Calculated properties

crystal; space group; case; theory; remark; result
4H-SiC; P63mc; Sc on Si's site next to interstitial O, 4H polytype, charge 0, spin 1/2, on the quasi-cubic site of Si, about Cs symmetry, nucleus: Si with 1 O at 1.66 Å and 3 C at 1.84 to 1.86 Å, 2.66 Å from the atom with the most spin; r²SCAN on HSE06 geometries; -; net spin on the atom (in its Voronoi cell) 0.014 electrons
monoclinic HfO2; P21/c; Ti on Hf's site next to interstitial N, charge +2, spin 1/2, about C1 symmetry, nucleus: Ti with 7 O at 1.88 to 2.22 Å and 1 N at 2.59 Å, part of the defect, 2.59 Å from the atom with the most spin; DD-PBE0 on HSE06 geometries; -; net spin on the atom (in its Voronoi cell) 0.004 electrons
low quartz (SiO₂); -; Pb_Si, charge -1, spin 1/2, about C1 symmetry, nucleus: Si with 4 O at 1.57 to 1.63 Å, 3.39 Å from the atom with the most spin; r²SCAN on HSE06 geometries; -; net spin on the atom (in its Voronoi cell) 0.005 electrons
zinc-blende Si₀.₅Ge₀.₅; -; Ag_Si, an ordered alloy, charge 0, spin 1/2, about Cs symmetry, nucleus: Ge with 3 Si at 2.35 to 2.40 Å and 1 Ag at 2.51 Å, 4.02 Å from the atom with the most spin; HSE06; "not the lowest state that a search found; not HSE06's ground state; may be spin-contaminated; sensitive to the k-mesh"; "net spin on the atom (in its Voronoi cell) -0.228 electrons; net s spin on the atom (in its PAW sphere) -0.017 electrons; net p spin on the atom (in its PAW sphere) -0.129 electrons; net d spin on the atom (in its PAW sphere) 0.004 electrons"
monoclinic ZrO₂; No. 14; Ru_Zr, charge -3, spin 1/2, about C1 symmetry, nucleus: Ru with 4 O at 1.98 to 2.13 Å and 2 Zr at 2.68 to 2.79 Å, part of the defect and with the most spin; HSE06; this charge is never the stable one; "net spin on the atom (in its Voronoi cell) 0.928 electrons; net s spin on the atom (in its PAW sphere) 0.007 electrons; net p spin on the atom (in its PAW sphere) 0.003 electrons; net d spin on the atom (in its PAW sphere) 0.840 electrons"
hexagonal GaN; -; Liᵢ–Mn_Ga complex, charge +1, spin 2, about C1 symmetry, nucleus: Ga with 4 N at 1.93 to 1.96 Å, 3.01 Å from the atom with the most spin; HSE06; -; "net spin on the atom (in its Voronoi cell) 0.008 electrons; net s spin on the atom (in its PAW sphere) 0.003 electrons; net p spin on the atom (in its PAW sphere) 0.004 electrons; net d spin on the atom (in its PAW sphere) 0.002 electrons"
diamond cubic Si; No. 227; Sb_Si–Pt_Si complex, charge 0, spin 1/2, about Cs symmetry, nucleus: Si with 1 Pt at 2.30 Å and 3 Si at 2.32 to 2.41 Å, 2.3 Å from the atom with the most spin, mean of 2 alike; DD-PBE0 on HSE06 geometries; -; net spin on the atom (in its Voronoi cell) 0.054 electrons